{"compound": "Pb4 Se2 Te3 Zn1", "space_group": "R3m, No. 160", "method": "PBEsol", "remark": "doubtful: the gap is so narrow that the bands may be inverted", "hole effective mass m_h* harmonically averaged over directions [m₀]": 0.247}
{"compound": "Cd2 Ge1 P4 Sn1", "space_group": "I4̄, No. 82", "method": "r2SCAN+rVV10", "hole effective mass m_h* harmonically averaged over directions [m₀]": 0.190}
{"compound": "ordered MgSe₀.₅Te₀.₅", "space_group": "R3̄m, No. 166", "method": "LAK", "hole effective mass m_h* harmonically averaged over directions [m₀]": 0.366, "energy relative to the P3m1 phase [meV atom⁻¹]": 157.1}
{"compound": "Ba2 F1 La1 O3", "space_group": "P4/nmm, No. 129", "method": "r2SCAN+D3(BJ)-ATM", "hole effective mass m_h* harmonically averaged over directions [m₀]": 1.269}
{"compound": "Br1 I1 K1", "space_group": "C2/m, No. 12", "method": "BLYP", "remark": "doubtful", "hole effective mass m_h* harmonically averaged over directions [m₀]": 2.462, "frequency of the highest optical mode at Γ in the computed cell [cm⁻¹]": 163.2, "E_mix (ref. KBr₂ and KI₂, both C2/m) [meV atom⁻¹]": -36.87}
{"compound": "Pb1 Sr4 Te5", "space_group": "I4/m, No. 87", "method": "r2SCAN", "remark": "doubtful", "hole effective mass m_h* harmonically averaged over directions [m₀]": 0.587}
{"compound": "NaCa2AlS4", "space_group": "I-42m", "method": "r2SCAN", "hole effective mass m_h* harmonically averaged over directions [m₀]": 2.163}
{"compound": "Li2HgSnSSe3", "space_group": "Cm", "method": "PBEsol", "hole effective mass m_h* harmonically averaged over directions [m₀]": 0.362, "arithmetic mean of the Voigt and Reuss shear moduli [GPa]": 13.21, "aggregate Young's modulus Y (VRH) [GPa]": 35.26, "Hill-averaged Poisson ratio": 0.335, "longitudinal wave speed c_L in a polycrystal [km/s]": 3.243}
{"compound": "Rb2Mg2H4ClF", "space_group": "I4/mmm", "method": "HSE06", "hole effective mass m_h* harmonically averaged over directions [m₀]": 0.643, "arithmetic mean of the Voigt and Reuss shear moduli [GPa]": 26.57, "aggregate Young's modulus Y (VRH) [GPa]": 65.17, "frequency of the highest optical mode at Γ in the computed cell [cm⁻¹]": 1060, "Hill-averaged Poisson ratio": 0.226, "longitudinal wave speed c_L in a polycrystal [km/s]": 5.128}
{"compound": "Cs1 F6 Hf1 K1", "space_group": "P312, No. 149", "method": "PBEsol", "remark": "doubtful", "hole effective mass m_h* harmonically averaged over directions [m₀]": 3.275}
{"compound": "Ba2Nb2O7", "space_group": "C2/m", "method": "r2SCAN", "hole effective mass m_h* harmonically averaged over directions [m₀]": 2.762}
{"compound": "Hf1 Li1 N1 O1", "space_group": "P6̄m2, No. 187", "method": "PBEsol", "hole effective mass m_h* harmonically averaged over directions [m₀]": 1.222, "arithmetic mean of the Voigt and Reuss shear moduli [GPa]": 69.35, "aggregate Young's modulus Y (VRH) [GPa]": 183.9, "single-crystal elastic constant C11 [GPa]": 236.3, "single-crystal elastic constant C12 [GPa]": 185.3}
{"compound": "Cd1 Mg2 Se2 Te1", "space_group": "Cc, No. 9", "method": "LDA", "remark": "doubtful", "hole effective mass m_h* harmonically averaged over directions [m₀]": 0.379}
{"compound": "C1 N1 Na1 O1", "space_group": "R3m, No. 160", "system": "under 2.5 GPa pressure", "method": "r2SCAN", "hole effective mass m_h* harmonically averaged over directions [m₀]": 2.112}
{"compound": "Be3 Hg1 S4", "space_group": "P4̄3m, No. 215", "method": "TASK", "hole effective mass m_h* harmonically averaged over directions [m₀]": 0.539}
{"compound": "ordered Mg₀.₂Zn₀.₈O", "space_group": "R3m, No. 160", "method": "r2SCAN", "hole effective mass m_h* harmonically averaged over directions [m₀]": 0.715}
{"compound": "Ag2 Cl6 Rb1 Y1", "space_group": "R3̄, No. 148", "method": "TM", "remark": "doubtful", "hole effective mass m_h* harmonically averaged over directions [m₀]": 3.317}
{"compound": "La3 Se6 Y1", "space_group": "P3m1, No. 156", "method": "MGGAC", "hole effective mass m_h* harmonically averaged over directions [m₀]": 0.471}
{"compound": "ordered CaSe₀.₈Te₀.₂", "space_group": "I4/m, No. 87", "method": "MN15-L", "hole effective mass m_h* harmonically averaged over directions [m₀]": 0.463}
{"compound": "Al2 Ba1 Ga2 O8 Sr1", "space_group": "P3̄, No. 147", "method": "r2SCAN", "remark": "doubtful", "hole effective mass m_h* harmonically averaged over directions [m₀]": 2.355}
{"compound": "Bi1 Cs1 Te2", "space_group": "R3m, No. 160", "method": "r2SCAN", "remark": "doubtful", "hole effective mass m_h* harmonically averaged over directions [m₀]": 1.864}
{"compound": "Cd1 O2 Se2 Sr2 Zn1", "space_group": "Cm, No. 8", "method": "r2SCAN+D3(BJ)", "hole effective mass m_h* harmonically averaged over directions [m₀]": 0.477}
{"compound": "As1 S4 Sc1", "space_group": "P1̄, No. 2", "method": "r2SCAN+D3(BJ)", "remark": "doubtful", "hole effective mass m_h* harmonically averaged over directions [m₀]": 1.581}
{"compound": "H1 Rh1 Se2", "space_group": "Pmn2₁, No. 31", "method": "HSE06+D3(BJ)", "remark": "doubtful", "hole effective mass m_h* harmonically averaged over directions [m₀]": 0.673}